Computed values

(10$\bar{1}$0) MgCaO$_{2}$ surface (R$\bar{3}$m), 4.6 Å film by DFT-PBEsol => VBM depth below vacuum 3.6 eV
Ga$_{2}$Al$_{2}$P$_{3}$Cl$_{3}$, (100)-oriented film, about 10 Å thick (on the ordered crystal's own axes), with As for the outermost P by HSE06@PBE => VBM depth below vacuum 5.8 eV
Bi2Sb4Te9 (C2/m), sheet, 2 layers by r2SCAN+D4 => VBM depth below vacuum 4.9 eV
(010) InGaAlSb$_{3}$ surface (Imm2), 8.9 Å film by HSE06@PBE => VBM depth below vacuum 4.9 eV
WSSe (R3m), two-dimensional crystal, 3 layers by PBE+D3(BJ) (remark: doubtful) => VBM depth below vacuum 3.8 eV
(11$\bar{2}$0) Ga$_{3}$AlAs$_{4}$ surface (P3m1), 4.0 Å film by DFT-r2SCAN => VBM depth below vacuum 5.8 eV
(001) SnGeO$_{4}$ surface (I4$_{1}$/a), 8.0 Å film by DFT-r2SCAN => VBM depth below vacuum 8.2 eV
cadmium telluride (CdTe), (110)-oriented film, about 12 Å thick by HSE06@PBE => VBM depth below vacuum 5.7 eV
(11$\bar{2}$0) Ga$_{2}$AlAs$_{3}$ surface (P3m1), 8.0 Å film by DFT-r2SCAN => VBM depth below vacuum 5.4 eV
MgZnSe$_{2}$, (11$\bar{2}$0)-oriented film, about 8 Å thick ({110} on the underlying cubic axes) by HSE06+D3(BJ)-ATM => VBM depth below vacuum 6.6 eV
(10$\bar{1}$0) AgLiCl$_{2}$ surface (R$\bar{3}$m), 8.6 Å film by DFT-r2SCAN => VBM depth below vacuum 6.2 eV
InGaN2 (P3m1), (11-20) surface, 6.6 Å film by DFT (LDA) => VBM depth below vacuum 5.7 eV
cesium tin(IV) iodide (Cs$_{2}$SnI$_{6}$) (Fm$\bar{3}$m), (111) surface, 20.9 Å film by PBE+D3 => VBM depth below vacuum 5.7 eV; vs expt.: Cs2SnI6 (Fm-3m): ionisation energy = 5.92 eV (approximate value, X-ray photoelectron spectroscopy)
WMoSe$_{3}$Te, two-dimensional crystal by optB86b-vdW (remark: doubtful) => VBM depth below vacuum 5.5 eV
alpha-PtO2 (P-3m1), sheet, 1 layer by PBE+D3(BJ) => VBM depth below vacuum 7.0 eV
(100) BiSbSe$_{3}$ surface (Pnma), 17.4 Å film by DFT-r2SCAN => VBM depth below vacuum 5.5 eV